Li2PbGa in P4/mmm | PET-OMAD-S (machine-learned potential) | modulus of rigidity (Hill average) 17.16 GPa | isotropic Young's modulus in the Voigt–Reuss–Hill (VRH) scheme 44.13 GPa | elastic stiffness constant C11 62.87 GPa | elastic stiffness constant C12 11.22 GPa | elastic stiffness constant C13 26.66 GPa | elastic stiffness constant C33 55.45 GPa
B3N2P in Cm, under uniaxial strain of -1.2% in the [010] direction | GFN1-xTB (tight binding) | computed minimum direct band gap 2.561 eV
TiSeTe, sheet | r²SCAN (remark: doubtful) | IP 5.73 eV
CdZn3SO3 in Pm, -0.75% (001) biaxial strain | HSE06@PBE | computed minimum direct band gap 1.455 eV
Cr3NiPb4 in P-3m1 | SevenNet-l3i5 (machine-learned potential) | V/N 23.1 A^3/atom
In2AlGaO6 in Imm2 | mBJ | conduction-band effective mass 0.43 m0
Sc5GaN6 in C2/m | GGA-PBE | conduction-band effective mass 0.29 m0
GeSi2O6 in C222, +1.2% (100) biaxial strain | GGA-PBEsol | conduction-band effective mass 0.54 m0
fcc Ni, (001)-layered antiferromagnetic order | GGA-PBEsol (remark: doubtful) | density of states N(E) averaged over approximately EF ± 0.4 eV 2.113 states/eV per atom
HfWO5 in Pmma, at 5 GPa | GGA-PBEsol | longest center-to-vertex distance in the Hf coordination polyhedron 2.435 Å | volumetric strain -2.279 %
NbTiN2 in P4/mmm | rev-vdW-DF2 | V/N 10.2 A^3/atom
InGa2AlO6 in Cm, at 12 GPa | r²SCAN (remark: doubtful) | hole eff. mass (directional harmonic avg.) 2.774 m0
SiGe in R-3m, +1% biaxial strain in the (0001) plane | HSE06 | computed minimum direct band gap 0.951 eV
NbWO5 in Amm2 | GGA-PBEsol | density of states N(E) averaged over approximately EF ± 0.2 eV 0.453 states/eV per atom
In3GaTe2S2 in P3m1, -0.75% (0001) biaxial strain | optB88-vdW | hole eff. mass (directional harmonic avg.) 0.197 m0 | elastic strain energy 0.677 meV/atom | mean in-plane stress (negative in compression) -0.497 GPa
In3O4Cl in P4/mmm | SCAN (remark: doubtful: it includes the strain energy of another functional's geometry) | ΔEf -1.43 eV atom⁻¹